DFT results

GW (G₀W₀@PBEsol) run on zinc-blende AlAs in F-43m, on the lattice of GaAs finished: calculated energy gap = 2.02 eV [experimental value: unstrained AlAs (F-43m): band gap = 2.17 eV (298 K)]